Calculated properties

GGA-PBE gives a neutral missing tin atom in rhombohedral PbSnSeTe in R3m, No. 160 (28-site supercell) an average outward displacement of the defect's nearest neighbors of 0.060 Å and a maximum change in position of a host atom of 0.165 Å. GGA-PBEsol gives a neutral missing phosphorus atom (next to 2 Ga and 2 In) in orthorhombic ordered In<sub>0.5</sub>Ga<sub>0.25</sub>Al<sub>0.25</sub>P in Pmm2, No. 25 (32-site supercell) an average outward displacement of the defect's nearest neighbors of -0.182 Å and a maximum change in position of a host atom of 0.488 Å.